According to r²SCAN+rVV10, In$_2$AgSbTe$_2$ (Cmc2$_1$, orthorhombic) (at T = 300 K) has a wavenumber below which vibrational modes carry 50% of the heat current of 19 cm^-1 and a wavenumber below which vibrational modes carry 90% of the heat current of 57 cm^-1.

At the r2SCAN meta-GGA level, AuGeAs (C2) (remark: signs depend on the cell's orientation) shows a piezoelectric coefficient e14 of -0.08 C m⁻², a piezoelectric coefficient e16 of 0.11 C m⁻², a piezoelectric coefficient e21 of 0.03 C m⁻², a piezoelectric coefficient e22 of 0.11 C m⁻², a piezoelectric coefficient e23 of 0.04 C m⁻² and a piezoelectric coefficient e25 of -0.15 C m⁻².

At the r²SCAN+rVV10 level, Sn$_2$Zn$_2$SbAs$_3$ (C2, monoclinic) (at T = 600 K) shows a median mean free path of heat carriers of 98 nm, a median group velocity of heat-carrying phonons of 2.3 km/s and a κ-weighted median phonon relaxation time of 40 ps.

According to r2SCAN meta-GGA, alpha-AlNa$_3$H$_6$ has an average LO phonon energy of 93 meV.

According to r2SCAN meta-GGA, triclinic CaGe$_2$O$_5$ (at T = 600 K) has a median mean free path of heat carriers of 12 nm, a median group velocity of heat-carrying phonons of 3.7 km/s and a κ-weighted median phonon relaxation time of 2.9 ps.

At the r²SCAN + spin-orbit coupling level, CB electrons in BaTe$_3$ (P$\bar{4}$2$_1$m, tetragonal) (remark: The undoped crystal's own electrons and holes change the coefficient by 10 μV/K or more up to 10¹⁸ per cm³ at 900 K, and the second set's often at heavier doping and lower temperature too. Those values hang on the gap, and on giving electrons and holes the same relaxation time. r2SCAN usually makes a gap too narrow. HSE06 gives these bands a gap of 1.38 eV) shows a maximum power factor divided by relaxation time at room temperature with a Seebeck coefficient magnitude of at least 100 μV/K of 4.8 ×10¹⁰ W/(m K² s).

At the r2SCAN meta-GGA level, TcO$_2$ (P2$_1$/c, monoclinic) (at T = 600 K) shows a lattice thermal conductivity κ$_L$ of 13 W m-1 K-1, an isotopically pure lattice thermal conductivity of 13 W m-1 K-1, a κ$_{lat}$ (grain size 100 nm) of 9.2 W m-1 K-1, a lattice thermal diffusivity α$_L$ of 3.8 mm²/s, a C$_V$/V of 3.50 MJ/(m³ K) and a heat-capacity-weighted mean anharmonic linewidth relative to frequency (%) of 1.7.

At the r2SCAN meta-GGA level, AlHf$_3$N (Cmcm, orthorhombic) shows an rms vibrational amplitude of hafnium along a single axis at T = 298 K of 0.059 angstrom, an rms vibrational amplitude of aluminum along a single axis at T = 298 K of 0.071 angstrom and an rms vibrational amplitude of nitrogen along a single axis at T = 298 K of 0.065 angstrom.